Ni<sub>3</sub>Sn(0001) slab (P6<sub>3</sub>/mmc, hexagonal), 6.3 Å film by LDA -> work function 5.02 eV
Mg4CdO5 (Immm), (010) surface, 8.7 Å film by PET-OMat-S (machine-learned potential) -> surface energy 0.67 J/m²
Pb<sub>3</sub>SSe<sub>2</sub> (Immm, orthorhombic), neutral S self-interstitial (S<sub>i</sub>), 30-atom cell, from the pure elements by optB88-vdW -> defect formation energy 0.84 eV
Zn3S2Se (P3m1), (11-20) surface, 7.7 Å film by PBE0@PBE -> ionization potential 7.08 eV